Within PBEsol ΔSCF on HSE06 geometries, a Ga atom (bonded to 4 O at 1.78 to 1.92 Å; 2.6 Å from the defect's centre; 0.9 Å into the amorphous In3GaZn2O8 from the interface) at an O vacancy with added H (charge +3; 0.9 Å into the amorphous In3GaZn2O8 from the interface) in a stack of amorphous Al2O3 on amorphous In3GaZn2O8 (remark: atoms' shifts narrowly missed their lab check; one small model of the interface; includes a wider rearrangement of the stack; atoms move off their sites; the passivant doesn't stay bonded at the defect) is found to have a core-level Ga 2p binding-energy shift (relative to the same atom without the defect) of 0.89 eV, an initial-state part of the Ga 2p shift (relative to the same atom without the defect) of 0.97 eV and a final-state (screening) part of the Ga 2p shift (relative to the same atom without the defect) of -0.08 eV.

Within PBEsol on r²SCAN geometries, Ga at an Ta site in a-TaC (arithmetic mean over sites) (remark: not checked against measurements; a learned potential made the glass; some hops differ from the host atom's; some hops don't start from their lowest state; sites were chosen for an easy hop of the host's atom) is found to have a binding energy to a neighbouring Ta vacancy (positive if they attract) of 0.66 eV.